First-principles data

r²SCAN + harmonic transition-state theory gives an N dangling bond (backed by two Si) near the interface of Si3N4 on Si(001) (0.1 Å into the amorphous Si3N4 from interface 1, total charge +1, reaction: N-H → bare N + H in a nearby bond) (remark: one path at one site in one model; a carrier stays in the bands, so the reacting atoms have another charge; only H's modes are counted; no tunnelling; not checked against measurements) a kinetic isotope effect on the forward rate, hydrogen over deuterium (at 125 °C) of 4.7, a kinetic isotope effect on the forward rate, hydrogen over deuterium (at 400 °C) of 2.6, a kinetic isotope effect on the reverse rate, hydrogen over deuterium (at 125 °C) of 2.0 and a kinetic isotope effect on the reverse rate, hydrogen over deuterium (at 400 °C) of 1.7. r²SCAN + harmonic transition-state theory gives a regular O atom near the amorphous Al2O3/bixbyite In2O3(001) interface (1.2 Å into the amorphous Al2O3 from interface 1, total charge +1, reaction: O-H → H on another O, sought towards the channel's middle) (remark: one path at one site in one model; only H's modes are counted, with one too many at the saddle; no tunnelling; not checked against measurements) a kinetic isotope effect on the forward rate, hydrogen over deuterium (at 125 °C) of 1.2 and a kinetic isotope effect on the forward rate, hydrogen over deuterium (at 400 °C) of 1.1.